Computed values

trigonal Bi₂GaY (space group P3m1)
functional: PBE
mass density: 6.080 g/cm3
average nearest-neighbor distance ⟨dNN⟩: 2.869 angstrom
a: 4.719 angstrom
cell parameter along the c axis: 8.166 angstrom
⟨d⟩ from the Bi site to its 4 NNs: 2.953 angstrom

trigonal AlCu₂GaO₄ (space group P-31m)
functional: PBEsol
mass density: 5.726 g/cm3
average nearest-neighbor distance ⟨dNN⟩: 1.876 angstrom
a: 5.045 angstrom
cell parameter along the c axis: 11.36 angstrom

cubic perovskite BaO₃Ti, -0.75% biaxial strain in the (001) plane
functional: PBEsol
mass density: 6.193 g/cm3
average nearest-neighbor distance ⟨dNN⟩: 2.145 angstrom
minimum distance from Ti to its nearest neighbors: 1.976 angstrom
largest Ti–ligand distance in the first coordination shell: 2.002 angstrom
strain along the (001) plane normal: 0.531 %
expt.: unstrained BaO3Ti (cubic, Pm-3m): density = 6.02 g/cm³

tetragonal Hg₃Se₂ (space group P-42₁m)
functional: PBEsol
mass density: 9.469 g/cm3
average nearest-neighbor distance ⟨dNN⟩: 2.712 angstrom
a: 8.021 angstrom
cell parameter along the c axis: 4.142 angstrom
d_avg (Hg site to first-shell neighbours): 3.129 angstrom

NiWO4 (space group Cmmm), spins alternating (110) planes
functional: rev-vdW-DF2
mass density: 8.046 g/cm3
average nearest-neighbor distance ⟨dNN⟩: 1.936 angstrom

trigonal BGaN₃Sc (space group P3m1)
functional: PBE
mass density: 4.318 g/cm3
average nearest-neighbor distance ⟨dNN⟩: 1.791 angstrom
a: 3.111 angstrom
cell parameter along the c axis: 7.685 angstrom
⟨d⟩ from the Sc site to its 4 NNs: 2.037 angstrom

cubic Ca₂LaNbO₆ (space group Fm-3m)
functional: PBEsol
mass density: 4.393 g/cm3
average nearest-neighbor distance ⟨dNN⟩: 2.208 angstrom
a: 8.513 angstrom
⟨d⟩ from the Ca site to its 12 NNs: 3.014 angstrom

WReS2Se2 (space group P3m1)
functional: PBE+D3(BJ)
mass density: 8.967 g/cm3
average nearest-neighbor distance ⟨dNN⟩: 2.443 angstrom
a: 3.187 angstrom
cell parameter along the c axis: 12.47 angstrom
⟨d⟩ from the W site to its 6 NNs: 2.469 angstrom